Compound & Method & Remark & Energy change on moving the defect from bulk NiSi to the boundary (negative if energetically favourable) [eV] \\
\hline
diffusion of the pair of substitutional P and a vacancy on Ni sites along the (011) twin boundary in MnP-type NiSi & DFT-PBEsol & not checked against measurements; the defect's lowest form includes an antisite, and might come apart & -0.51 \\